| Formula | System | Method | Remark | Energy referenced to the AbbA BaaB stacking configuration [meV per unit cell] | d_int (distance between the layers' facing atomic planes) [Å] |
|---|---|---|---|---|---|
| bilayer of GaSe-type Ga2SeTe (Se-Ga-Ga-Te from the bottom) on GaSe-type Ga2SeTe (Te-Ga-Ga-Se from the bottom) with its upper layer shifted 5/6 of the cell's long diagonal from AbbA AccA stacking | sites lettered from the bottom, anions in capitals, AbbA BaaB is at 1/3 | r2SCAN+rVV10 | not checked against measurements | 49.41 | 3.664 |
| bilayer of GaSe-type GaInSe2 (Se-In-Ga-Se from the bottom) on GaSe-type GaInSe2 (Se-Ga-In-Se from the bottom) with its upper layer shifted 5/6 of the cell's long diagonal from AbbA AccA stacking | sites lettered from the bottom, anions in capitals, AbbA BaaB is at 1/3 | r2SCAN+rVV10 | not checked against measurements | 46.17 | 3.565 |